monoclinic Na₂SnCl₅F (Cm) by HSE06 → E_f -1.6 eV/atom
triclinic Rb₂In₂SiGe₃O₁₂ (P1) by PBEsol → E_f -1.9 eV/atom
cubic LiZrPdGa (F4̄3m) by WC → E_f -0.7 eV/atom
trigonal KRuF₆ (P312) by r2SCAN → E_f -2.4 eV/atom
tetragonal Ag₂HgSnS₄ (I4̄2m) by r2SCAN → E_f -0.3 eV/atom
triclinic Ga₃Sb₂As (P1̄) by PET-OMAD-S (machine-learned potential) → E_f -0.1 eV/atom
hexagonal HfV₃B₈ (P6/mmm) by HSE06 (remark: doubtful: it includes the strain energy of another functional's geometry) → E_f -0.8 eV/atom
TiSnS3Se (Cm) by HSE06 (remark: doubtful: it includes the strain energy of another functional's geometry) → E_f -0.8 eV/atom
orthorhombic ZrTa₂Pd₃Zn₆ (Imm2) by vdW-DF-cx (remark: doubtful: it includes the strain energy of another functional's geometry) → E_f -0.2 eV/atom
rhombohedral CuAlSi₂O₆ (R32) by r2SCAN → E_f -2.3 eV/atom
trigonal Ti₃TeSe₅ (P31m) by r2SCAN+rVV10 → E_f -1.2 eV/atom
monoclinic BeZnCdTe₃ (Cc) by LDA → E_f -0.4 eV/atom